Simulation summary

Crystal & Space group & System & Method & Result & measured \\
\hline
RhNb & No. 51 & - & DFT (PBE) & density 10.19 g/cm3; ΔE vs. competing phases 21 meV per atom; cohesive energy per atom 6.76 eV/atom; density of states at the Fermi level 1.01 per eV per atom & - \\
Y2PtAu4In & R3m & - & DFT (r2SCAN) & density 13.10 g/cm3; cohesive energy per atom 4.54 eV/atom; density of states at the Fermi level 0.342 per eV per atom & - \\
ZrTl4O4 & No. 58 & no spin & r2SCAN+rVV10 & density 8.82 g/cm3; cohesive energy per atom 4.65 eV/atom & - \\
A15 OsNb3 & - & - & DFT (r2SCAN) & density 11.42 g/cm3; cohesive energy per atom 7.16 eV/atom; density of states at the Fermi level 0.65 per eV per atom & density 11.59 g/cm³ \\
α-Ga2O3 & No. 167 & - & r2SCAN+rVV10 & density 6.50 g/cm3; ΔE vs. competing phases 7 meV per atom; cohesive energy per atom 5.06 eV/atom & density 6.4762 g/cm³ (α (corundum), 297 K, X-ray density); Ga2O3 (C2/m): cohesive energy 4.94 eV per atom (heats of formation) \\
VTa4HfO3 & No. 59 & - & DFT (PBE) & density 12.74 g/cm3; ΔE vs. competing phases 212 meV per atom; cohesive energy per atom 7.37 eV/atom; density of states at the Fermi level 0.54 per eV per atom & - \\
Sr2As2Te & No. 139 & - & DFT (PBE) & density 5.14 g/cm3; ΔE vs. competing phases 122 meV per atom; cohesive energy per atom 3.36 eV/atom; density of states at the Fermi level 0.31 per eV per atom & - \\
MnBeSiO4 & No. 7 & - & r2SCAN+U & density 3.41 g/cm3 & - \\